Simulation summary

Within r²SCAN, a Ga atom (bonded to 4 O at 1.81 to 1.85 Å) in amorphous-phase InGaZnO₄ (pristine, quenched model 7) (remark: such values missed their lab check; a learned potential made the glass) is found to have a quadrupole coupling C_Q of ⁷¹Ga of -15.7 MHz and a field-gradient asymmetry η of 0.52.